Computed values

HfZrSe4 (P21/m), sheet, 2 layers
functional: optB88-vdW
conduction band minimum below the vacuum level: 5.37 eV

Au4In7Sn (P-43m), Pb substituting for In (site 1 of 3), 1 in 14
functional: GGA-PBE
remark: doubtful
substitutional energy: 0.41 eV

Ni2GeO4 (Fd-3m), neutral H interstitial, 28-atom cell
functional: GGA-PBEsol
net μ_spin per cell: 15 μB
maximum site-projected spin moment: 1.504 μB

ThGeO4 (I41/a), (001) surface, 8.6 Å film
functional: r2SCAN+D3(BJ)-ATM
IP: 7.04 eV